We ran HSE06+SOC on electrons in the conduction band of lanthanum ditelluride (LaTe2) (space group Pma2) and found that its S at carrier concentration 1e+21 cm⁻³ and T = 300 K is -33 μV/K.
We ran r²SCAN+rVV10 on Cmcm ZrSi2(010) on Fm-3m BaTe(100) (remark: this method failed a lab check: work of separation) and found that its work of interfacial separation is 0.81 J/m2.
We ran vdW-DF3-opt2 on body-centered cubic lithium and found that its B_0 is 14 GPa. When it is measured, the bulk modulus is 11.6 GPa (bcc, 298 K).
We ran HSE06+SOC on electrons in the conduction band of Al1 H1 O4 Sr3 (space group I4/mcm) and found that its (S²σ/τ)_max at room temperature is 38 ×10¹⁰ W/(m K² s), its (S²σ/τ)_max at T = 600 K is 66 ×10¹⁰ W/(m K² s) and its (S²σ/τ)_max at T = 900 K is 80 ×10¹⁰ W/(m K² s).
When aluminum on the zirconium site (Al_Zr) in Ba2 O16 Zr7 (space group R-3) (18f site at (0.0, 0.37, 0.88), most favorable growth conditions for the defect) is calculated with r²SCAN with HSE06 band edges (remark: further charges may be stable), the defect formation energy at mid-gap is 0.88 eV.
We ran r2SCAN on Co2 Ti1 Zn1 (space group Fm-3m) (remark: The state that began with all its spins parallel has lost its moments, and lies 40 meV per spin above this order in r2SCAN, which is far less than parallel spins do in the model. So its spins don't follow the model, and none of these values can be relied on) and found that its asymptotic Curie temperature is -204 K, its energy width of the spin-wave spectrum is 389 meV and its largest spin-wave velocity is 91 km/s.
When Al1 Sb3 V2 (space group P-4m2) is calculated with r2SCAN (remark: The state that began with all its spins parallel has lost its moments, and lies 2.7 meV per spin above this order in r2SCAN, which is far less than parallel spins do in the model. So its spins don't follow the model, and none of these values can be relied on), the mean spins by Hirshfeld partitioning (V) is 0.51 μB.
When the 197Au Mössbauer spectrum of Pd6AuGa2 (space group Fmmm) is calculated with r2SCAN, the nuclear quadrupole splitting of Au is -0.58 mm/s, the gold electric field gradient (V_zz) is -5.45 ×10²¹ V/m² and the Au-site field-gradient asymmetry parameter is 0.24.